1. O10Sn2Ti3 (space group P42/mnm): G₀W₀@r2SCAN computed excess of the least direct gap over the band gap by G0W0, before the exciton 0.00 eV
2. BMgNaO3 (space group C2/c): G₀W₀@r2SCAN computed excess of the least direct gap over the band gap by G0W0, before the exciton 0.00 eV
3. TiW2O8 (space group C2/c): G₀W₀@r2SCAN computed excess of the least direct gap over the band gap by G0W0, before the exciton 0.00 eV
4. GeO6TeZn (space group P312): G₀W₀@r2SCAN computed excess of the least direct gap over the band gap by G0W0, before the exciton 0.15 eV
5. Ba3O7Sr4 (space group Immm): G₀W₀@r2SCAN computed excess of the least direct gap over the band gap by G0W0, before the exciton 0.01 eV
6. wurtzite-derived N4WZn3: G₀W₀@r2SCAN computed excess of the least direct gap over the band gap by G0W0, before the exciton 0.25 eV
7. BeCd3Te4 (space group P-43m): G₀W₀@r2SCAN computed excess of the least direct gap over the band gap by G0W0, before the exciton 0.00 eV
8. δ-AlLiO2: G₀W₀@r2SCAN computed excess of the least direct gap over the band gap by G0W0, before the exciton 0.23 eV